DFT results

| formula | system | theory | remark | result |
|---|---|---|---|---|
| Ru(0001) (clean surface) | reaction Ru(EtCp)2 → C14H17Ru* + H* (by C-H scission; Ru(EtCp)2 = bis(ethylcyclopentadienyl)ruthenium) at a full inhibitor layer of FC6H4NH2 (bound by FC6H4NH2 → C6H5NF* + ½ H2; 2.5 per nm²), less one molecule per cell,, lateral cell area: 1.57 nm² | r2SCAN+rVV10 | - | Bader charge of the reacting C atom at the transition state -0.28 e; Bader charge of the reacting H atom at the transition state -0.02 e |
| a-SiO2 slab with 4.1 surface OH per nm² | reaction O-H* + Ru(tmm)(CO)3 → O-Ru(CO)3(tmm·H)* (Ru(tmm)(CO)3 = tricarbonyl(trimethylenemethane)ruthenium) at a full inhibitor layer of (dimethylamino)dimethyl(octyl)silane (bound by SiMe2(nOct)(NMe2) + H* → SiC10H23* + C2H7N; 2.8 per nm²), lateral cell area: 1.45 nm² | optB88-vdW//r2SCAN+rVV10 | not checked against measurements; from a constrained structure, not a true saddle; one patch of a glass that a learned potential made; the slab has a lower form | transition-state energy (relative to the separated reactants) 3.30 eV; activation barrier (from the adsorbed state) 4.35 eV; shift of the transition-state energy by the inhibitor (inhibited less uninhibited surface, each at its best site) 3.40 eV |
| clean (100)-oriented TiN surface | reaction Ru(EtCp)2 → C14H17Ru* + H* (by C-H scission, on the surface's metal atoms; Ru(EtCp)2 = bis(ethylcyclopentadienyl)ruthenium) at a full inhibitor layer of CF3C2H4SH (bound by CF3C2H4SH → C3H4SF3* + ½ H2; 5.6 per nm²), A = 1.78 nm², P = 10 Pa | transition-state theory on rev-vdW-DF2//r2SCAN+rVV10 | not checked against measurements; from a constrained structure, not a true saddle; the final products' energy is unknown; with estimated vibrations | log10 of the net rate per site in s⁻¹, ignoring competing reactions (150 °C) -75.5; log10 of the net rate per site in s⁻¹, ignoring competing reactions (250 °C) -61.3; log10 of the net rate per site in s⁻¹, ignoring competing reactions (350 °C) -51.6 |
| a-HfO2 slab with 6.7 surface OH per nm² | reaction MoO2Cl2 → MoO2Cl* + Cl* at a full inhibitor layer of bis(dimethylamino)dimethylsilane (bound by SiMe2(NMe2)2 + H* → SiC4H12N* + C2H7N; 1.7 per nm²), lateral cell area: 1.19 nm² | HSE06-D3(BJ)//r2SCAN+rVV10 | not checked against measurements; in the adsorbed product the ligand only bridges to the surface; one patch of a glass that a learned potential made | reaction energy (from the separated reactants to the adsorbed products) -1.67 eV |
| bare W(110) | reaction [C4H10O3Si]H* + HfCp(NMe2)3 → [C4H10O3Si]Hf(C5H5)(NMe2)2* + HNMe2 (HfCp(NMe2)3 = (cyclopentadienyl)tris(dimethylamido)hafnium) at a full inhibitor layer of butyltrihydroxysilane (bound by Si(nBu)(OH)3 → SiC4H11O3* + ½ H2; 5.4 per nm²), less one molecule per cell,, 1.48 nm² cell | rev-vdW-DF2//r2SCAN+rVV10 | not checked against measurements; a product has no bond to the surface, and might desorb; the reference layer relaxed to a lower form | reaction energy (from the separated reactants to the adsorbed products) 0.48 eV |
| β-Si3N4(0001) with 6.0 OH/nm² and 6.0 NH/nm² | reaction N-H* + Ru(C6H6)(chd) → N-Ru(C6H6)(chd·H)* (Ru(C6H6)(chd) = (benzene)(1,3-cyclohexadiene)ruthenium), A = 1.50 nm², P = 10 Pa | transition-state theory on r2SCAN+rVV10 | this method missed its lab check on sticking probabilities; a higher saddle may lie on the way; a lower path may exist; a spin crossing wasn't calculated; other bonds change too; the saddle may be that of another motion; the slab has a lower form; with estimated vibrations | log10 of the prefactor of the reaction from the adsorbed state in s⁻¹ (250 °C) 13.0; log10 of the rate constant of the reaction from the adsorbed state in s⁻¹ (250 °C) -16.0 |
| Cu(111) (clean surface) | tetrakis(dimethylamido)hafnium adsorbed on a full inhibitor layer of butanoic acid (bound by nPrCOOH → C4H7O2* + ½ H2; 6.1 per nm²), A = 1.48 nm², P = 10 Pa | transition-state theory on optB88-vdW//r2SCAN+rVV10 | not checked against measurements; with estimated vibrations | log10 of the equilibrium fractional coverage by the intact molecule, ignoring reactions (250 °C) -8.5 |